Computed values

With hybrid DFT (HSE06), we obtain for Li on Ga's site in Ga3AlP4 (space group P-43m) (an ordered alloy) (remark: this charge state isn't settled) a Li–Ga nearest-neighbour bond length for charge +4 of 2.46 angstrom and a Li dopant offset from the lattice site at q = +4 of 2.39 angstrom.